DFT results

Within RPBE, Mn_Ru in RuAl [Pm-3m] is found to have a m_loc(Mn defect), sign relative to the total moment of the cell of 3.10 μ_B.